Computed values

r2SCAN meta-GGA predicts that AlSeBr (Pmn21) has an electronic permittivity of 4.01.

r²SCAN+rVV10 predicts that GeTeSe (I212121) has a density of 5.03 g/cm³, an energy above competing phases of 12 meV/atom and a cohesive energy of 3.24 eV/atom. Experimentally, GeTeSe (β) has a density of 5.2 g/cm³ (after shock compression).

r²SCAN+rVV10 gives PdAs2 (C2/c) a density of 7.25 g/cm³, an energy above competing phases of 34 meV/atom and a cohesive energy of 3.85 eV/atom. In experiments on PdAs2 (pyrite, Pa-3), the density is 7.93 g/cm³ (single crystal, calculated from the measured unit cell).

r²SCAN+rVV10 gives LaIr2B2 (Fddd) a formation energy of -0.83 eV per atom.

DFT (PBEsol) gives Mg2In (I41/amd) (wavelength: 300, thickness: 10) a least plasma energy over polarisations of 5.81 eV, a reflectance at 300 nm of 88 %, a plasmonic quality −ε1/ε2 at 300 nm of 4.94, a lightness L* of 95, a redness a* of 0.00 and a yellowness b* of -1.

r²SCAN+rVV10 gives Na2ZnSiSe4 (Pc) a magnetic moment of 0.00 μB per atom.

r²SCAN+rVV10 predicts that KSeCN (P-1) has a volume of 24.1 Å³ per atom.

r²SCAN+rVV10 gives V3RhH (Ama2) a formation energy of -0.31 eV per atom.

HSE06 hybrid DFT gives KBrCl (I4/mmm) a computed band gap of 3.41 eV.

phonons at Γ and the response to a field (r²SCAN) gives Ba2Mg2GeN4 (Ibam) (temperature: 300, bands: hse06, carriers: electrons, doping: 19) a static permittivity, as AMSET was given it of 26.5 and a polar phonon's effective energy of 34 meV.

r2SCAN meta-GGA gives Na2SiTe4 (P-1) a magnetic moment of 0.00 μB per atom.

HSE06 hybrid DFT gives Rb2TlI2Br (P-3m1) a computed least direct gap of 4.24 eV.